Calculated properties

rev-vdW-DF2 run on S-site CN substitutional in a freestanding trigonal-prismatic (2H) WS2 monolayer finished: thermodynamically stable charge state with the Fermi level at mid-gap = 0.00 e